Computed values

We ran r2SCAN on Nb6SnSb (Amm2) and found that its second-order elastic constant C<sub>44</sub> is 90.4 GPa, its second-order elastic constant C<sub>55</sub> is 16.0 GPa and its second-order elastic constant C<sub>66</sub> is 47.5 GPa. We ran r2SCAN on SrCaAu<sub>2</sub>Zn<sub>2</sub> (P-3m1, trigonal) and found that its DOS at E<sub>F</sub> with SOC is 0.51 per eV per atom. When ScNi<sub>5</sub>P<sub>2</sub> (Immm, orthorhombic) is calculated with r2SCAN, the shear modulus is 81.9 GPa, the modulus of elasticity in tension is 214 GPa, the Poisson's ratio (μ) is 0.31, the volumetric mass density is 6.85 g/cm^3, the bulk modulus under hydrostatic loading is 186 GPa and the universal anisotropy index (5G_V/G<sub>R</sub> + K<sub>V</sub>/K<sub>R</sub> − 6) is 0.43. We ran r2SCAN on Zr5Ru4Zn (P4/mmm) and found that its reflection dip wavelength λ<sub>dip</sub> is 450 nm and its reflectance at the dip is 48 %. When Y<sub>2</sub>CoRu<sub>3</sub> (R-3m, rhombohedral) is calculated with r2SCAN, the d<sub>NN</sub>(Co–Ru) is 2.62 Å and the d<sub>NN</sub>(Y–Ru) is 3.08 Å. We ran r2SCAN+rVV10 on NaSc5Te8 (C2/m) and found that its average partial charge on sodium by Bader partitioning is 0.91 e, its average partial charge on scandium by Bader partitioning is 1.68 e and its average partial charge on tellurium by Bader partitioning is -1.17 e. We ran r2SCAN+rVV10 on Na<sub>2</sub>TlNpCl<sub>6</sub> (R3, rhombohedral) and found that its spacing between the uppermost valence band and the next one of like spin is 0.11 eV and its absolute VBM↑–VBM↓ separation is 1.94 eV. We ran HSE06 on Ba<sub>3</sub>LaIr<sub>2</sub>O<sub>9</sub> (C2/c, monoclinic) and found that its theoretical electronic band gap is 0.2 eV.